am-InGaZnO4, 96 O atoms, defect-free, quenched sample 1 by HSE06 on r2SCAN geometries (remark: such values missed their lab check; a learned potential made the glass) → mean size of the quadrupole coupling C_Q of ¹⁷O (over all) 4.02 MHz, mean size of the quadrupole coupling C_Q of ¹⁷O (over the 54 bonded to 3 metals) 5.03 MHz, mean size of the quadrupole coupling C_Q of ¹⁷O (over the 42 bonded to 4 metals) 2.71 MHz
α-quartz SiO2 [P3221], Al on Si's site next to a vacancy of O, charge +1, C1 symmetry by r2SCAN → mean distance from Al to 3 O neighbours (for the defect's Al) 1.676 Å, net spin moment 0 μB